Calculated properties

the reaction Ru(C2H5)Cp(CO)* → Ru(C2H5)(Cp)* + CO* on Ru(10-15) | rev-vdW-DF2 (remark: this method puts whole depositions too far uphill) | reaction energy (each species adsorbed separately): -0.24 eV
elementary step SiH2Br* + * → SiHBr* + H* on Mo(321) | rev-vdW-DF2 (remark: not checked against measurements) | reaction energy (each species adsorbed separately): -0.74 eV
cyclo[C(CCH)CCHCHCH]_ads → cyclo[C(CC)CCHCHCH]_ads + H_ads at the Al/Ni-terminated NiAl(110) surface | r2SCAN+rVV10//rev-vdW-DF2 (remark: not checked against measurements) | reaction energy (each species adsorbed separately): 0.17 eV
amorphous SiOC (9 at.% C, no H, modeled as Si42C10O64), reaction Si-C + H2O → Si-OH + H-C of one molecule with one Si-C bond, lowest obtained in a survey of bonds of the same type | r2SCAN on r2SCAN+rVV10 geometries (remark: the same calculation in r2SCAN+rVV10 missed its lab check on reaction energies; the glass is a bond-switching model) | reaction energy (from the free gas and the empty glass, negative if favourable): -1.92 eV
amorphous SiO2 with 4.1 OH/nm², reaction O-H* + O-Zr(NMe2)3* → (O)2Zr(NMe2)2* + HNMe2 (later ligand exchange; following O-H* + Zr(NMe2)4 → O-Zr(NMe2)3* + HNMe2; the grafted Zr is bonded to one O of the surface), 1.45 nm² supercell | r2SCAN+rVV10 (remark: not checked against measurements; may be largely strain; one patch of a glass that a learned potential made; other bonds change too) | reaction energy (to the separated products): -1.07 eV | reaction energy (to the adsorbed products, before desorption): -1.77 eV | desorption energy of the gaseous product: 0.70 eV
the reaction SiH2I* → SiHI* + H* on Ni/Si-terminated NiSi(111) | r2SCAN+rVV10//rev-vdW-DF2 (remark: not checked against measurements) | reaction energy (each species adsorbed separately): -0.66 eV
amorphous Si3N4 with surface densities of 4.3 NH2 and 4.3 NH per nm², reaction N-H* + Ru(dmpd)2 → N-Ru(dmpd)* + Hdmpd (Ru(dmpd)2 = bis(2,4-dimethylpentadienyl)ruthenium) at a full inhibitor layer of acetic acid (bound by AcOH + NH2* → C2H3O2* + NH3; 4.3 per nm²), less one molecule per cell,, surface cell area 1.16 nm² | ωB97M-V//r2SCAN+rVV10 (remark: not checked against measurements; its edge-sharing tetrahedra may be unusually reactive; one patch of a glass that a learned potential made; the slab has a lower form) | reaction energy (from the separated reactants to the separated products): 1.12 eV
otherwise H-covered Si(001)-2×1 with unrebonded SB steps, reaction Br* + H* → HBr(g) (recombinative desorption) at two neighbouring atoms of a step's edge (Ge-Br and Ge-H), 4.73 nm² cell | HSE06-D3(BJ)//r2SCAN+rVV10 (remark: not checked against measurements; a state with two lone dangling bonds may have a lower, spin-polarized form) | reaction energy (to the adsorbed products, before desorption): 2.41 eV
bare TiN(100) surface, reaction PhSH → SH* + C6H5* (PhSH = benzenethiol), surface cell area 1.16 nm² | r2SCAN+rVV10 (remark: not checked against measurements) | reaction energy (from the separated reactants to the adsorbed products): -1.65 eV
CHCN* → CH* + CN* on Si-terminated NiSi2(111) | r2SCAN+rVV10//rev-vdW-DF2 (remark: not checked against measurements) | reaction energy (each species adsorbed separately): 1.02 eV
loss of one H from SiH3OC(CF3)(CHC(CF3)(O))* to form SiH2OC(CF3)(CHC(CF3)(O))* and H* on copper (111) | r2SCAN+rVV10//rev-vdW-DF2 (remark: not checked against measurements) | reaction energy (each species adsorbed separately): -0.33 eV
dissociation of adsorbed CH2CHCHC into adsorbed CHCHCHC and adsorbed H on the Si-terminated (021) surface of C49-TiSi2 (indexed with a < c < b) | optB88-vdW//rev-vdW-DF2 (remark: not checked against measurements) | reaction energy (each species adsorbed separately): 0.12 eV
clean Si(001)-(2×1) surface with rebonded SB step edges, reaction AsH2C(CH3)3(g) → AsHC(CH3)3* + H* (dissociative adsorption) at two neighbouring rebonded atoms at a step's foot (bare Si and bare Si), 4.73 nm² supercell | HSE06-D3(BJ)//r2SCAN+rVV10 (remark: not checked against measurements; a structure isn't fully relaxed; the steps were kept buckled, though a level form with spins is lower in some methods) | reaction energy (from the separated reactants to the product): -2.92 eV
bare W(110), reaction AlMe3 → AlMe2* + Me* (AlMe3 = trimethylaluminium), 1.13 nm² cell | rev-vdW-DF2//r2SCAN+rVV10 (remark: not checked against measurements; other bonds change too) | reaction energy (from the separated reactants to the adsorbed products, with the surface annealed): -2.78 eV
reaction Rh(MeCp)(chd)* → Rh(cyclo[CH2CHCHCHCHCH])(MeCp)* + H* on Rh(211), chd: 1,3-cyclohexadiene | RPBE//rev-vdW-DF2 (remark: this method puts whole depositions too far uphill; a bond is so stretched that an adsorbate may be little more than its pieces) | reaction energy (each species adsorbed separately): -2.09 eV
SiF2I2* -> SiF2I* + I* on PtSi(011) with Si termination, in the b < a < c setting | RPBE//rev-vdW-DF2 (remark: not checked against measurements) | reaction energy (each species adsorbed separately): -1.56 eV